First-principles data

Compound	Symmetry	System	Theory	Remark	Result
Ni<sub>5</sub>GeAs	P6<sub>3</sub>cm, No. 185	-	r²SCAN	-	heat of formation -0.22 eV atom⁻¹
Mg<sub>3</sub>InN	Pm-3m, No. 221	(100) face	r²SCAN	on the Mg2N side of (100), nearest to Mg and N	r2SCAN E<sub>act</sub> for surface dissociation of H<sub>2</sub> (gas-phase initial state) 0.61 eV; r2SCAN dissociative adsorption energy of H<sub>2</sub> (adjacent fragments) -0.66 eV; transition-state energy E<sub>TS</sub> for dissociative adsorption of H<sub>2</sub> (r²SCAN) 0.61 eV